Computed values

1. Pb/H/Si(100)-(2×1) (single Pb adatom, one H per dimer atom): r2SCAN+rVV10 (remark: this method missed its lab check on metal adatoms) Eb of the adatom relative to the free atom (negative = bound) -1.923 eV
2. 4H-polytype SiC(0001) carrying one H on every surface Si atom, reaction Si-H* + AlMe3 → Si-AlMe2* + CH4 (ligand exchange on a hydrogen-ended surface), simulation cell of area 0.98 nm²: r2SCAN+rVV10 (remark: on the hexagonally stacked one of this polytype's two terraces) slab HOMO energy vs. vacuum before reaction -6.13 eV, slab LUMO energy relative to vacuum before the reaction step -3.29 eV, Δμz per cell at the TS relative to the surface before reaction (z along the outward normal) 0.15 e Å
3. Ga_i in amorphous Ni55W45, optimized from starting points in the largest free-volume pockets, avg. over sites: DFT (r2SCAN) (remark: this method missed its lab check; a learned potential made the glass; other atoms move most in some hops; single hops understate the barrier to diffusion) lowest single-hop migration barrier 2.28 eV
4. N vacancy close to the GaN(0001)/Al2SiO5 interface, interface 1: Ga-polar GaN(0001) against Al2SiO5, site 4.1 Å into GaN with 4 Ga neighbours: hybrid DFT (HSE06) (remark: one site in one model; this method missed its lab check) Fermi contact coupling of 69Ga at the atom carrying the most spin, charge state +2 117.6 MHz
5. C2/m β-Ga2O3 with 5.56% Se-for-O substitution (3.2×10²¹ dopants per cm³), neutral dopant array, 3 Ga nearest neighbours (1 tetrahedral), unrelaxed cell (undoped r2SCAN lattice), SOC off: HSE06 on r2SCAN geometries (remark: not checked against measurements; the valence band edge is ill-defined) theoretical mean energy of the second-lowest impurity band in the gap above the valence band edge 0.94 eV, theoretical lower band edge of the next-to-lowest impurity band in the gap, above EV 0.69 eV, theoretical E_top(second-lowest impurity band, in gap) − E_VBM 1.14 eV, occupation fraction of the 2nd-lowest gap-state impurity band 100 %, Se-projected weight of the second-lowest impurity band within the bandgap 39 %, Se-neighbor weight of the next-to-lowest impurity band in the gap 12 %
6. B4C (boron carbide) [Cm], interstitial sodium atom: DD-RSH-CAM (remark: this charge state isn't settled) minimum Na–B interatomic distance in charge state -3 2.03 Å
7. β-Si3N4(0001) with 6.0 NH2 and 6.0 NH per nm², etch step (*N)2(*NH)Si(OH) + HCl(g) → (*N)2(*NH)SiCl + H2O(g) (HCl replacing OH), 1.50 nm² cell: transition-state theory on r2SCAN+rVV10 (remark: this method missed its lab check on barriers; a higher saddle may lie on the way; a proton is already shared or passed in the adsorbed state) decadic logarithm of the barrier-crossing rate constant in s⁻¹ from the adsorbed state at 25 °C -27.9, decadic logarithm of the barrier-crossing rate constant in s⁻¹ from the adsorbed state at 250 °C -10.2, decadic logarithm of the barrier-crossing rate constant in s⁻¹ from the adsorbed state at 600 °C -0.7
8. gaseous VO(OMe)2, name: dimethoxooxovanadium: binary-encounter-Bethe (BEB) theory on Hartree-Fock orbitals with an ωB97M-V threshold (remark: not checked against measurements; its ionization threshold is unsure) rate coefficient for ionization by electron impact (Maxwell–Boltzmann distribution, k_BT_e = 2 eV) 1.8e-16 m³/s, rate coefficient for ionization by electron impact (Maxwell–Boltzmann distribution, k_BT_e = 3 eV) 1.6e-15 m³/s, rate coefficient for ionization by electron impact (Maxwell–Boltzmann distribution, k_BT_e = 5 eV) 1.2e-14 m³/s
9. the transition state of the gas-phase abstraction Rh(MeCp)(chd) + H → Rh(cyclo[CH2CHCHCHCHCH])(MeCp) + H2, doublet path; chd: 1,3-cyclohexadiene: ωB97X-D3(BJ) modulus of the imaginary frequency ω‡ 1228 cm-1, total Hirshfeld charge of the reactant 1 fragment 0.05 e, fragment spin population of reactant 1 0.48
10. wet-etch step in which HF in water breaks the Zr-O bond of the ZrO2 cluster model Zr(OH)F2-OZr(OH)3, 3 additional explicit H₂O, etchant at 1 mol L⁻¹, path starting with binding of the new group at the metal center: ωB97M-V/SMD//B3LYP-D4 (remark: this method missed its lab check; includes the metal's uptake of water; the metal may hold too few waters; forms with a further bridge, which can be much lower, were left out) electronic energy ΔE of the prereaction complex referenced to the free reactants -153.5 kJ/mol, electronic energy change from the isolated reactants to the first TS (zirconium–fluorine bond formation and hydrogen transfer) -122.9 kJ/mol, Eel(INT1, bond intact, new non-water group on the metal) − Eel(separated reactants) -209.6 kJ/mol, ΔE_elec of the H-transfer transition state TS2 vs. separated reactants -148.1 kJ/mol, ΔEel of INT2 vs. separated reactants (scissile bond intact, new non-aqua ligand on the metal) -206.2 kJ/mol, ΔEel of the Zr–O bond-breaking transition state TS3 vs. separated reactants -151.0 kJ/mol
11. pristine am-Al2O3 surface, F atom (in F5W; bonded to W, and to Al of the surface; F-W 2.00 Å, F-surface Al 1.99 Å) of reacted WF6 (split into F5W (on Al and O) and F (on Al)), surface concentration Γ = 0.90 nm⁻²: r2SCAN ΔSCF on r2SCAN+rVV10 geometries (remark: its lab check passed, but had no case like this; one small patch, and a learned potential made the glass; other products may be lower; less sure, as electrons probably drifted into a level that the hole pulls down) binding energy Eb of the fluorine 1s level with respect to the vacuum level of the surface without adsorbates (calibrated to one measured line) 691.59 eV
12. aqueous-phase hydrolysis of the Si-Ge linkage by H3O⁺ in the SiH3-GeH3 cluster representing SiGe, with 3 extra water molecules treated explicitly, 1 mol L⁻¹ etchant, direct pathway involving no adduct: B3LYP-D4/C-PCM (remark: this method missed its lab check; probably too high, as the hydronium must stay beside the bond; ωB97M-V's barriers for Ge and SiGe are far above those from measured etch rates) increase in Gibbs energy at 25 °C across the pair of points setting the barrier in ωB97M-V 170.7 kJ/mol
13. wet chemical oxidation of the Si-Si bond in silicon (cluster model SiH(SiH3)2-SiH3) by aqueous HO2⁻, microsolvated by 4 additional H2O, c(etchant) = 1 mol/L, oxidation in multiple steps: LC-ωPBE-D3(BJ)/SMD//B3LYP-D4 (remark: this method missed its lab check) G(reactant complex) − G(separated reactants) at 25 °C 32.4 kJ/mol, activation free energy from the separated reactants to the first transition state (Si–O bond formation) at 25 °C 39.4 kJ/mol, G(intermediate) − G(separated reactants) with the bond still intact at 25 °C 28.1 kJ/mol, Gibbs free energy of TS2 (Si–O formation, Si–Si and O–O cleavage, H transfer) relative to the separated reactants at 25 °C 80.7 kJ/mol, product-complex free energy at 25 °C, referenced to the free reactants -468.8 kJ/mol
14. amorphous In-Zn oxide (In:Zn = 5:1), In atom (bonded to 6 O; 2.99 Å from the defect) at an O vacancy holding one H (charge -1; as H on metal; the missing O was bonded to 4 In; nearest metals In at 1.7 Å, In at 2.4 Å, In at 2.4 Å, In at 2.8 Å and Zn at 3.4 Å): DFT (r2SCAN) (remark: such values missed their lab check, which had only other elements; a learned potential made the glass; metals trap two of the electrons, and in HSE06 such forms are almost never as stable as charge +1) ¹¹⁵In NQCC (C_Q) 169 MHz, asymmetry parameter of the nuclear quadrupole interaction 0.66
15. m-zirconium dioxide, pair made of a chlorine-for-oxygen substitution and an interstitial fluorine atom, charge +1, spin 1/2, on the O site with 3 Zr at a mean 2.09 Å, about C1 symmetry, nucleus: O with 3 Zr at 2.05 to 2.16 Å, 4.6 Å from the atom with the most spin: hybrid DFT (HSE06) (remark: this charge is never the stable one) integrated p spin density inside the atomic PAW sphere 0.031 electrons
16. amorphous In-Ga-Zn oxide (In:Ga:Zn = 1:3:6), O atom (bonded to 2 Ga and 1 Zn; 2.89 Å from the defect) at an O vacancy holding one H (charge -1; as H on metal; the missing O was bonded to 2 Ga and 2 Zn; nearest metals Zn at 1.8 Å, Zn at 2.2 Å, Ga at 2.7 Å, Ga at 3.1 Å and Ga at 3.4 Å): DFT (r2SCAN) (remark: not checked against measurements; a learned potential made the glass; it may ionize in a larger cell; metals trap two of the electrons, and in HSE06 such forms are almost never as stable as charge +1; without the cell's charged background, about 0.2 eV higher per unit of positive charge; with the core hole its sign may differ) initial-state O 1s binding energy relative to the average for oxygen in the defect-free film 0.12 eV, initial-state O 1s core-level binding energy shift relative to the same atom in the defect-free structure -0.38 eV